cubic Ni$_{7}$Pt (space group Fm$\bar{3}$m), (111) surface plane
functional: r2SCAN meta-GGA
specific surface energy: 1.99 J m-2

Mg2ZnAs2 (space group P3m1)
functional: HSE06 hybrid DFT
calculated direct band gap: 1.46 eV

rhombohedral PaV$_{3}$O$_{6}$ (space group R3)
functional: r2SCAN meta-GGA
remark: without LO-TO splitting
maximum zone-center phonon frequency (no LO-TO splitting): 558 cm^-1

orthorhombic BaZn$_{2}$O$_{3}$ (space group Immm)
functional: r2SCAN+rVV10
net magnetization: 0.00 μB/atom

monoclinic SnSi$_{2}$O$_{6}$ (space group C2/c)
functional: r2SCAN meta-GGA
lattice contribution to the thermal conductivity at 300 K, maximized over direction (Boltzmann equation, r2SCAN functional): 16.37 W/(m K)

ScIr3B (space group Pm-3m)
functional: Ziman's formula (on r2SCAN's electron-phonon coupling, with PBEsol's spin-orbit correction)
d ln ρ$_{e}$-ph/dT at T = 300 K (r2SCAN, SOC-corrected where applicable): 0.351 % per K

Cr$_{2}$AlC MAX phase (space group P6$_{3}$/mmc), wavelength: 633, thickness: 10
functional: DFT (PBEsol)
minimum plasma frequency over polarization directions: 2.50 eV
principal plasma energy ratio ħω_p,mid/ħω_p,max: 1
reflectance at 633 nm: 40 %
plasmonic figure of merit −ε′/ε″ at 633 nm: 0.00
L* value: 73
a* (redness/greenness): -5

tetragonal Al$_{2}$WO$_{6}$ (space group P4$_{2}$/mnm)
functional: HSE06 hybrid DFT
phonon thermal conductivity along a at 300 K from the BTE with HSE06 force constants: 13.56 W/(m K)
b-axis lattice thermal conductivity at 300 K (HSE06, phonon BTE): 13.56 W/(m K)
c-axis κ$_{l}$ at T = 300 K obtained by solving the BTE at the HSE06 level: 11.19 W/(m K)
phonon mean free path at 50% cumulative lattice thermal conductivity at 300 K (BTE, HSE06): 55.8 nm
HSE06-BTE average κ$_{lat}$ at 300 K with no isotope scattering: 12.86 W/(m K)
fractional four-phonon scattering rate Γ$_{4}$/Γ$_{tot}$ of heat-carrying phonons at 300 K from the HSE06 Boltzmann transport equation (BTE): 3.4 %